Calculations on monoclinic Cd$_{2}$SnNa$_{2}$Te$_{4}$ (No. 12) with DFT-PBEsol yield an elastic Debye temperature of 122.3 K. With DFT-PBEsol, we obtain for monoclinic CdK$_{2}$Br$_{2}$Cl$_{2}$ (No. 12) an elastic Debye temperature of 177.4 K. Calculations on monoclinic AuNa$_{4}$I$_{2}$Cl (No. 10) with DFT-PBEsol yield an elastic Debye temperature of 167.2 K. Calculations on orthorhombic ordered Rb$_{0.5}$K$_{0.5}$Sr$_{0.75}$Ca$_{0.25}$Bi (No. 42) with DFT-PBEsol yield an elastic Debye temperature of 117.6 K. With PBEsol+D3(BJ), we obtain for orthorhombic CdNa$_{2}$Br$_{4}$ (No. 65) an elastic Debye temperature of 179.1 K. Calculations on In4SiGe3O14 (R-3m) with DFT-PBEsol yield an elastic Debye temperature of 560.2 K. With DFT-PBEsol, we obtain for trigonal ordered Sc$_{0.25}$In$_{0.375}$Ga$_{0.375}$N (No. 156) an elastic Debye temperature of 454.3 K. With PET-OMat-S (machine-learned potential), we obtain for rhombohedral ScK$_{2}$RbCl$_{6}$ (No. 148) an elastic Debye temperature of 166.4 K. With MACE-MPA-0 (machine-learned potential), we obtain for orthorhombic Zr$_{2}$ScLa$_{3}$Mg$_{2}$O$_{2}$ (No. 69) an elastic Debye temperature of 307.9 K. With DFT-PBEsol, we obtain for Ta3WCo2 (Fmm2) an elastic Debye temperature of 339.9 K. With DFT-PBEsol, we obtain for rhombohedral ZrLa$_{2}$SrO$_{6}$ (No. 148) an elastic Debye temperature of 392.3 K. With MACE-MPA-0 (machine-learned potential), we obtain for Sr2IrPtCN (F222) an elastic Debye temperature of 247.4 K. Calculations on trigonal Na$_{3}$ClBr$_{2}$ (No. 164) with PBEsol+SOC yield an elastic Debye temperature of 238.1 K. Calculations on ScAgS2 (P-421m) with DFT (LDA) yield an elastic Debye temperature of 362.0 K. With PET-OMAD-S (machine-learned potential), we obtain for orthorhombic Al$_{2}$GaSb$_{3}$ (No. 44) an elastic Debye temperature of 264.7 K. With DFT (r2SCAN), we obtain for Sn5Se7 (C2/m) an elastic Debye temperature of 177.7 K. With DFT-PBEsol, we obtain for monoclinic TiVZr$_{2}$Si$_{4}$ (No. 6) an elastic Debye temperature of 566.0 K. Calculations on hexagonal InLaS$_{2}$ (No. 194) with DFT-PBEsol yield an elastic Debye temperature of 215.2 K. Calculations on Hf3Pd (P4/mmm) with HSE12s yield an elastic Debye temperature of 231.0 K. Calculations on rhombohedral CdLuPO (No. 166) with DFT-PBEsol yield an elastic Debye temperature of 319.3 K. With DFT (r2SCAN), we obtain for Pb3Zn2Se2Te3 (Cm) an elastic Debye temperature of 136.1 K. Calculations on Ti2AgAl3 (Cmmm) with hybrid DFT (HSE06) yield an elastic Debye temperature of 499.1 K. Calculations on orthorhombic Al$_{5}$Nb$_{3}$ (No. 65) with DFT-PBEsol yield an elastic Debye temperature of 497.4 K. Calculations on orthorhombic Rb$_{5}$H$_{4}$Cl (No. 71) with hybrid DFT (HSE06) yield an elastic Debye temperature of 191.5 K. With DFT (r2SCAN), we obtain for NbIrAl2 (P4/mmm) an elastic Debye temperature of 445.6 K. With PET-MAD-S 1.6 (machine-learned potential), we obtain for monoclinic Lu$_{2}$NSeF (No. 12) an elastic Debye temperature of 285.3 K. Calculations on CsMgH2F (P4/mmm) with DFT-PBEsol yield an elastic Debye temperature of 387.0 K. With DFT-PBEsol, we obtain for hexagonal SnHgBa (No. 187) an elastic Debye temperature of 171.0 K. With DFT-PBEsol, we obtain for Cs2ZnSi (Cmcm) an elastic Debye temperature of 104.0 K. With DFT-PBEsol, we obtain for monoclinic ordered SrS$_{0.8}$Se$_{0.2}$ (No. 12) an elastic Debye temperature of 319.3 K. Calculations on Au2GaSb (R-3m) with DFT-PBEsol yield an elastic Debye temperature of 152.4 K. Calculations on RuPd3 (Pm-3m) with DFT-PBEsol yield an elastic Debye temperature of 391.4 K.